DFT results

## β-trisilicon tetranitride, La dopant on a Si site, net charge -1, off-centre La in the optimised geometry, akin to an interstitial with an adjacent vacancy
DFT (r2SCAN) results
d(La–N) for the 5th closest N atom among the neighbours of La and of its initial site: 3.97 angstrom
La–N bond-stretching force constant (5th closest N atom among the neighbours of La and of its original site): -0.6 eV/Å²

## wurtzite AlN in P63mc, La on Al's site, neutral
DFT-PBEsol results
remark: from a small supercell, whose images affect the defect strongly
radial distance R of the 3 nearest N atoms from La: 2.24 angstrom
La–N stretching force constant for the 3 nearest N neighbors: 10.2 eV/Å²
La–N distance (4th nearest N atom): 2.32 angstrom
La–N stretching force constant for the 4th nearest N atom: 7.2 eV/Å²